Computed values

Task: estimate the r2SCAN meta-GGA result for monoclinic Ag₂CO₃.
Answer: lowest q = 0 optical phonon frequency ν_opt (minus sign if imaginary) 16.80 cm-1

Task: estimate the GGA-PBE result for Sn₅SbAs₆ (space group Cm) ((100) plane strained biaxially by +0.5%).
Answer: lattice parameter along the a axis 7.285 angstrom, b 12.11 angstrom, c 7.909 angstrom, density 6.124 g cm⁻³, avg. NN distance rNN 2.708 angstrom and min. Sb–1NN distance 2.689 angstrom

Task: estimate the GGA-PBE result for InGaAlN₃ (space group Imm2) ((001) plane strained biaxially by +3.6%).
Answer: mh* (harmonic average over directions) 0.327 mₑ, elastic strain energy 19.60 meV per atom and avg. in-plane stress (+ = tension) 6.578 GPa

Q: What does r2SCAN meta-GGA give for MgPb (space group P6₃/mmc)?
A: The DOS within ~0.2 eV of EF is 0.499 states/eV per atom and the mean Fermi velocity ⟨vF⟩ is 8.392 10⁵ m/s.

Task: estimate the GGA-PBE result for HfSO₅ (space group Pnma) (remark: doubtful).
Answer: mh* (harmonic average over directions) 1.633 mₑ

Q: What does HSE06 hybrid DFT give for CrAl₃O₆ (space group R3) (external pressure of 3 GPa)?
A: The computed E_gap is 5.40 eV.

Q: What does r²SCAN+rVV10 give for ordered Sn₀.₁₂₅Ge₀.₈₇₅Se (space group Cm) ((001) plane strained biaxially by +1.6%)?
A: The volume per atom is 24.8 Å³/atom.

Task: estimate the GGA-PBEsol result for CrB-type ThPt.
Answer: volume per atom 23.9 Å³/atom

Task: estimate the GGA-PBEsol result for ZrTiN2 (space group P4/mmm).
Answer: lowest q = 0 optical phonon frequency ν_opt (minus sign if imaginary) 225.1 cm-1

Q: What does GGA-PBEsol give for Ti6GaAs (space group P-6m2) (-2% biaxial strain in the (0001) plane)?
A: The DOS within ~0.2 eV of EF is 0.898 states/eV per atom and the avg. in-plane stress (+ = tension) is -5.575 GPa.

Q: What does GGA-PBEsol give for Ga₂CS (space group P3m1)?
A: The E_f is -0.06 eV/atom.

Q: What does PET-OMat-S (machine-learned potential) give for YLuSi₂O₇ (space group C2/m)?
A: The volume per atom is 13.0 Å³/atom.

Q: What does GGA-PBEsol give for Hf2SnO6 (space group P-3m1) (at 10 GPa) (remark: without LO-TO splitting)?
A: The top zone-centre optical mode is 623 cm-1.

Task: estimate the DFT-LDA result for CaHg₂As₂ (space group I4/mmm) (remark: doubtful: it relaxed to a cell whose proportions differ from the given one's by over 8%).
Answer: E_f -0.34 eV/atom

Task: estimate the PET-MAD-S 1.6+D3(BJ) (machine-learned potential) result for Mg3WO6 (space group R-3).
Answer: K0 146 GPa

Q: What does PBE+D3(BJ) give for ordered WSe₁.₂₅Te₀.₇₅ (space group P3m1) ((0001) plane strained biaxially by -2.4%)?
A: The out-of-plane strain normal to (0001) is 1.004 %.

Q: What does GGA-PBE give for ordered AgTa₀.₅Nb₀.₅O₃ (space group R3)?
A: The mh* (harmonic average over directions) is 1.807 mₑ.

Task: estimate the PET-OMat-S+D3(BJ) (machine-learned potential) result for Cd₂Sb₂Te₅ (space group P3̄m1) (under uniaxial strain of +2.25% in the [112̄0] direction).
Answer: volume per atom 29.6 Å³/atom

Task: estimate the r2SCAN meta-GGA result for C14 TiMn₂ ((0001) plane strained biaxially by +2%).
Answer: computed E_gap 0.00 eV

Q: What does rVV10 give for GeSb2S4 (space group R3m) (at 6 GPa)?
A: The lowest q = 0 optical phonon frequency ν_opt (minus sign if imaginary) is 57.92 cm-1.

Q: What does DFT-LDA give for ordered CsGeCl₁.₅Br₁.₅ (space group Cm)?
A: The lattice parameter along the a axis is 7.492 angstrom, the b is 7.481 angstrom, the c is 10.55 angstrom, the density is 4.253 g cm⁻³, the avg. NN distance rNN is 2.750 angstrom and the conventional unit cell angle β is 90.02 degrees.

Task: estimate the WC result for Sc₃Co₂Si₃ (space group Cmcm).
Answer: DOS within ~0.4 eV of EF 0.676 states/eV per atom

Q: What does GGA-PBE give for a sheet of Sn3GeSSe7 (remark: doubtful)?
A: The me* is 0.36 mₑ.

Task: estimate the WC result for TiMoRu₃Ni₃ (space group P4mm).
Answer: DOS within ~0.2 eV of EF 0.787 states/eV per atom

Q: What does optB88-vdW give for Ca3ZrOsO7 (space group I4mm)?
A: The magnetic moment per atom is 0.00 μ_B/atom.

Q: What does PET-MAD-S 1.6 (machine-learned potential) give for TiGeO4 (space group Pmmm) (+2% uniaxial strain along [100])?
A: The volume per atom is 9.9 Å³/atom.

Q: What does GGA-PBEsol give for TlSe-type TlInS2 (space group I4/mcm)?
A: The me* is 0.37 mₑ.

Q: What does GGA-PBE give for Al4P3As (space group R3m) (+2.25% shear strain between [1-100] and [0001])?
A: The computed E_gap is 1.30 eV.

Task: estimate the SCAN result for Ta₅TiC₃Si₃ (space group Cm).
Answer: DOS within ~0.4 eV of EF 0.395 states/eV per atom

Q: What does r²SCAN+D3(BJ)-ATM give for K2PdC2 (space group P-3m1)?
A: The K0 is 39 GPa.

Q: What does PET-MAD-S 1.6 (machine-learned potential) give for In4PAsSb2 (space group R3m)?
A: The lowest q = 0 optical phonon frequency ν_opt (minus sign if imaginary) is 30.41 cm-1.

Q: What does BLYP give for Mg₂TiGeO₆ (space group R3) ((0001) plane strained biaxially by -0.5%)?
A: The mh* (harmonic average over directions) is 1.562 mₑ.